Computed values

* monoclinic HfO₂ in P2₁/c, aluminum at the hafnium position paired with tungsten at the hafnium position, charge -1, spin 1, about C1 symmetry, nucleus: Hf with 7 O at 2.02 to 2.32 Å, 3.35 Å from the atom with the most spin: r2SCAN on HSE06 geometries (remark: hardly checked against measurements for such a metal; the isotropic part lacks core polarization) ¹⁷⁷Hf Fermi contact hyperfine interaction 5.83 MHz, ¹⁷⁷Hf anisotropic hyperfine parameter b (A∥ = a + 2b) -0.17 MHz